| crystal | symmetry | method | result |
|---|---|---|---|
| triclinic C8H28Cl8N4O2Sn | P-1 | HSE06 | computed band gap 4.5 eV |
| monoclinic C2H10N2O12S4Zn3 | C2/c | HSE06 | computed band gap 6.3 eV |
| UC10O2N2H10Cl4 | P-1 | r2SCAN+rVV10 | mean Bader charge (N) -1.35 e; mean Bader charge (H) 0.23 e; mean Bader charge (U) 2.88 e; mean Bader charge (C) 0.21 e; mean Bader charge (O) -0.92 e; mean Bader charge (Cl) -0.68 e |
| orthorhombic V6MoCr | Cmmm | r²SCAN | field gradient Vzz (Mo) 3.79 ×10²¹ V/m²; field gradient's asymmetry (Mo) 0.71; quadrupole coupling size (Mo) 2.02 MHz; highest NQR line (Mo) 0.560 MHz; field gradient Vzz (Cr) 0.28 ×10²¹ V/m²; field gradient's asymmetry (Cr) 0.32 |
| rhombohedral Sr2Au17 | R-3m | r²SCAN | volume 20 Å³ per atom |
| TiGeSe | P4/nmm | r²SCAN | states at the Fermi level per eV per atom of its element (Ti 3d) 0.57; states at the Fermi level per eV per atom of its element (Ge 4s) 0.011; states at the Fermi level per eV per atom of its element (Ge 4p) 0.059; states at the Fermi level per eV per atom of its element (Se 4p) 0.041 |
| β-B2O3 | - | r2SCAN+SOC | valence spin splitting 5 meV; conduction spin splitting 0.00 meV |
| cubic NbFe4Sn | F-43m | r²SCAN | electrons per atom (filled shells, Sn 5p) 3.2; band centre from the Fermi level (filled shells, Sn 5p) -3.90 eV |
| monoclinic Ba3Ta2Se9 | P2_1/c | r2SCAN+rVV10 | energy above hull 0.0 meV/atom; cohesive energy 4.92 eV/atom; density 6.19 g/cm³; formation energy with spin-orbit coupling -1.512 eV/atom |
| tetragonal Y2Pd3AuAl4 | P-4m2 | r²SCAN | interband ε2 (3 eV) 4.6; interband ε2 (5 eV) 7.2 |
| BiScIrO6 | P-31c | r²SCAN | bulk over shear modulus 2.05; longitudinal sound speed 5.19 km/s; transverse sound speed 2.82 km/s; mean sound speed 3.15 km/s; Debye temperature 397 K; minimum lattice thermal conductivity 1.1 W/(m K) |
| monoclinic Na2PSe2S | C2/m | r2SCAN+rVV10 | formation energy -0.9 eV per atom |
| rhombohedral Tl3Pu3TiS8 | R-3m | r2SCAN+rVV10 | sizes of spin moments (with spin-orbit coupling, Pu) 4.47 μB; sizes of spin moments (with spin-orbit coupling, Ti) 0.18 μB |
| hexagonal YZnAl | P6_3/mmc | r²SCAN | electrons per atom (filled shells, Y 4d) 2.3; band centre from the Fermi level (filled shells, Y 4d) -1.91 eV; electrons per atom (filled shells, Zn 3d) 9.9; band centre from the Fermi level (filled shells, Zn 3d) -7.33 eV; electrons per atom (filled shells, Al 3p) 2.8; band centre from the Fermi level (filled shells, Al 3p) -2.04 eV |
| tetragonal TiPt7Ge2 | I4/mmm | r²SCAN | electrons per atom (filled shells, Ti 3d) 2.7; band centre from the Fermi level (filled shells, Ti 3d) -3.26 eV; electrons per atom (filled shells, Pt 5d) 9.0; band centre from the Fermi level (filled shells, Pt 5d) -3.79 eV; electrons per atom (filled shells, Ge 4s) 1.4; band centre from the Fermi level (filled shells, Ge 4s) -10.11 eV |
| rhombohedral MnGe3Br8 | R-3m | r2SCAN+U+rVV10 | electron density of states mass 0.66 m_e; effective density of conduction states at 300 K 1.3e+19 per cm³; distance to the next conduction band of its spin 0.25 eV; hole mass 2.6 m_e; hole density of states mass 8.0 m_e; effective density of valence states at 300 K 5.6e+20 per cm³ |